Task: estimate the DFT-LDA result for a Tl-on-Hg substitution (Tl_Hg) in trigonal Cd1 Hg1 Te2 (space group P3m1, #156) (1 of 9 replaced) (remark: doubtful).
Answer: substitution energy 0.5 eV

Task: estimate the hybrid DFT (HSE06) result for a Bi-on-Ge substitution (Bi_Ge) (8-fold site) in orthorhombic Ge3 La2 Rh4 Sc1 (space group C222, #21) (1 of 9 replaced) (remark: doubtful: it includes the strain energy of another functional's geometry).
Answer: substitution energy 0.4 eV

Q: What does PET-MAD-S 1.6 (machine-learned potential) give for Br substituting for S (site 3 of 3) in CdHg2S3 (space group Cc) (1 in 18)?
A: The substitution energy is -0.6 eV.

Q: What does DFT (r2SCAN) give for a Ni-on-Cu substitution (Ni_Cu) in hexagonal Ag3 Cu1 (space group P-6m2, #187) (1 of 9 replaced) (remark: doubtful)?
A: The substitution energy is 0.3 eV.

Task: estimate the r²SCAN+SOC result for a Pb-on-In substitution (Pb_In) (site 2 of 3) in hexagonal Au1 Bi1 In4 Ni6 (space group P-6m2, #187) (1 of 12 replaced) (remark: doubtful: it includes the strain energy of another functional's geometry).
Answer: substitution energy 0.5 eV

Task: estimate the PBEsol+D3 result for Sb substituting for As (site 4 of 4) in InGa6As7 (space group I-4m2) (1 in 35) (remark: doubtful: it includes the strain energy of another functional's geometry).
Answer: substitution energy 0.5 eV

Q: What does DFT (r2SCAN) give for a S-on-N substitution (S_N) (site 2 of 4) in tetragonal C1 Hf1 N4 Zr4 (space group I4mm, #107) (1 of 20 replaced)?
A: The substitution energy is 2.2 eV.

Q: What does DFT (r2SCAN) give for W substituting for Mo (14-fold site) in Mo3Cr (space group P4/mmm) (1 in 24)?
A: The substitution energy is 0.0 eV.

Q: What does PET-MAD-S 1.6 (machine-learned potential) give for Zr substituting for Rh in RhSn2 (space group I4/mcm) (1 in 8)?
A: The substitution energy is 0.7 eV.

Task: estimate the hybrid DFT (HSE06) result for Al substituting for Ga (site 3 of 4) in Ga6PSb5 (space group Pmm2) (1 in 24).
Answer: substitution energy 0.0 eV

Task: estimate the hybrid DFT (HSE06) result for a Zr-on-Ti substitution (Zr_Ti) (site 1 of 2) in hexagonal barium titanium oxide (1 of 6 replaced) (remark: doubtful: it includes the strain energy of another functional's geometry).
Answer: substitution energy -0.9 eV

Q: What does PET-MAD-S 1.6 (machine-learned potential) give for an Al-on-Pb substitution (Al_Pb) in rhombohedral C1 La3 Pb1 (space group R-3m, #166) (1 of 7 replaced)?
A: The substitution energy is 1.2 eV.

Q: What does HSE06+D3(BJ) give for a Te-on-Cl substitution (Te_Cl) (2-fold site) in triclinic H4CdCN2OCl2 (space group P-1, #2) (1 of 8 replaced)?
A: The substitution energy is 3.2 eV.

Task: estimate the hybrid DFT (HSE06) result for Ge substituting for B in AlB3N4 (space group P-43m) (1 in 12) (remark: doubtful: it includes the strain energy of another functional's geometry).
Answer: substitution energy 5.6 eV

Task: estimate the DFT-LDA result for a Nb-on-vanadium substitution (Nb_V) in cubic F6 Hf1 V1 (space group Fm-3m, #225) (1 of 4 replaced) (remark: doubtful: it includes the strain energy of another functional's geometry).
Answer: substitution energy 2.0 eV

Q: What does hybrid DFT (HSE06) give for Sc substituting for Pt (site 3 of 3) in Pt3Al (space group P4/mbm) (1 in 24) (remark: doubtful: a label or description may not fit the structure that was computed)?
A: The substitution energy is -2.5 eV.

Task: estimate the DFT (r2SCAN) result for a Se-on-N substitution (Se_N) in trigonal dititanium nitride (space group P-3m1, #164) (1 of 9 replaced).
Answer: substitution energy 4.0 eV

Q: What does MACE-MPA-0 (machine-learned potential) give for an In-on-Sb substitution (In_Sb) in orthorhombic Cu3 S4 Sb1 (space group Pmn2_1, #31) (1 of 4 replaced)?
A: The substitution energy is -1.0 eV.

Task: estimate the DFT-LDA result for Pt substituting for Cu in Ti3Cu2Al (space group P4/mmm) (1 in 8) (remark: doubtful: it includes the strain energy of another functional's geometry).
Answer: substitution energy -1.7 eV

Task: estimate the DFT (PBEsol) result for a Sb-on-Bi substitution (Sb_Bi) (site 2 of 3) in tetragonal Ba1 Bi4 Mg2 Sr1 (space group I4mm, #107) (1 of 20 replaced).
Answer: substitution energy -0.3 eV

Q: What does r²SCAN+SOC give for a Ta-on-Nb substitution (Ta_Nb) in tetragonal Hf2 Nb1 Sb1 (space group P4/mmm, #123) (1 of 8 replaced)?
A: The substitution energy is 0.2 eV.

Task: estimate the PET-OMat-S (machine-learned potential) result for a Hf-on-Nb substitution (Hf_Nb) (site 3 of 4) in triclinic As3 Nb4 P3 Ta2 (space group P1, #1) (1 of 16 replaced).
Answer: substitution energy -0.5 eV

Task: estimate the hybrid DFT (HSE06) result for a Cu-on-Pt substitution (Cu_Pt) (site 2 of 4) in tetragonal Pt9 Sn1 Zr2 (space group P4/mmm, #123) (1 of 18 replaced).
Answer: substitution energy 1.2 eV

Q: What does PET-OMat-S (machine-learned potential) give for a Ga-on-Hg substitution (Ga_Hg) in tetragonal Ag1 Cu1 Hg1 Se4 Si1 (space group I-4, #82) (1 of 4 replaced)?
A: The substitution energy is -0.2 eV.

Q: What does r²SCAN+rVV10 give for a Mn-on-Ti substitution (Mn_Ti) (next to 2 Ir and 6 Ru) in orthorhombic Ir1 Ru5 Ti6 (space group Immm, #71) (1 of 12 replaced) (remark: doubtful: it includes the strain energy of another functional's geometry)?
A: The substitution energy is 0.9 eV.

Q: What does MACE-MPA-0 (machine-learned potential) give for a Cd-on-Al substitution (Cd_Al) in monoclinic Al2 Ga1 In3 N6 (space group C2, #5) (1 of 8 replaced)?
A: The substitution energy is 4.4 eV.

Q: What does MACE-MPA-0 (machine-learned potential) give for a Ga-on-Ge substitution (Ga_Ge) in orthorhombic Ge1 La5 Rh2 (space group Fmmm, #69) (1 of 4 replaced)?
A: The substitution energy is 0.5 eV.

Q: What does PET-OMAD-S (machine-learned potential) give for a C-on-Ge substitution (C_Ge) in monoclinic Ge1 Si5 (space group P2, #3) (1 of 8 replaced)?
A: The substitution energy is 1.0 eV.

Q: What does DFT (r2SCAN) give for a Bi-on-Pb substitution (Bi_Pb) in rhombohedral La2 O6 Pb1 Ti1 (space group R3, #146) (1 of 4 replaced)?
A: The substitution energy is 1.1 eV.

Task: estimate the hybrid DFT (HSE06) result for Al substituting for Co in Nb2CoSi2 (space group C2/m) (1 in 6) (remark: doubtful: it includes the strain energy of another functional's geometry).
Answer: substitution energy 0.9 eV

Q: What does DFT (PBEsol) give for a Sb-on-Ge substitution (Sb_Ge) (site 1 of 3) in triclinic Ge2 O5 Sr1 (space group P-1, #2) (1 of 8 replaced)?
A: The substitution energy is 1.8 eV.

Q: What does DFT (r2SCAN) give for As substituting for Si in TaSi2 (space group P3112) (1 in 18)?
A: The substitution energy is 0.6 eV.